Compound & Space group & System & Theory & Remark & Result \\
\hline
ZnCd5S4Te2 & No. 1 & - & PET-MAD-S 1.6 (machine-learned potential) & - & lowest zone-center optical phonon frequency (negative if imaginary) 35.95 cm-1 \\
L10 MnPd & P4/mmm & +0.5% biaxial strain in the (001) plane & PBEsol+DMFT & - & largest long-lived d-shell local moment in the paramagnetic state 3.975 Bohr magnetons; largest equal-time local magnetic moment of any d shell 4.056 Bohr magnetons \\
ZrV2N3 & No. 129 & - & DFT-HSE06 & - & density of states within about 0.4 eV of the Fermi energy 0.403 states/eV per atom \\
In2GaBAs4 & No. 25 & - & DFT-HSE06 & - & theoretical E_gap 0.6 eV \\
B19 VPt & No. 51 & - & vdW-DF & - & density of states within about 0.2 eV of the Fermi energy 1.112 states/eV per atom; mean magnitude of the group velocity on the Fermi surface 3.020 10⁵ m/s \\
Ta2CrIr & No. 123 & at 4 GPa & DFT-r2SCAN & doubtful & longest center-to-vertex distance in the Ta coordination polyhedron 3.298 angstrom \\
Au3TaS4 & No. 215 & - & DFT-r2SCAN & - & me* 0.24 mₑ \\
Rb3Na2I5 & Immm & - & DFT-r2SCAN & without LO-TO splitting & highest phonon wavenumber at q = 0 (without LO–TO splitting) 168 cm-1 \\
potassium hexaiodotellurate (K2TeI6) & No. 225 & - & AM05 & doubtful & hole eff. mass (directional harmonic avg.) 0.832 mₑ \\
InGaAl4P2As4 & No. 8 & +3% biaxial strain in the (100) plane & LC-ωPBE & - & theoretical Eg (direct) 6.518 eV \\
Ta3Nb2W & No. 65 & - & PET-OMAD-S (machine-learned potential) & - & isotropic aggregate VS 1.501 km s⁻¹; Debye temperature from elastic constants 196.2 K \\
CuZnGe & F-43m & - & rev-vdW-DF2 & - & cell volume per atom 16 Å^3/atom \\
KIrO2 & No. 194 & - & WC & - & cell volume per atom 13 Å^3/atom \\
MgZnSe2 & R3m & - & GW (G₀W₀@PBE) & - & theoretical E_gap 2.9 eV \\
AuIn2 & No. 225 & - & BEEF-vdW & without LO-TO splitting & highest phonon wavenumber at q = 0 (without LO–TO splitting) 100 cm-1 \\
BeCdZnTe2Se & No. 5 & - & DFT-r2SCAN & without LO-TO splitting & highest phonon wavenumber at q = 0 (without LO–TO splitting) 460 cm-1 \\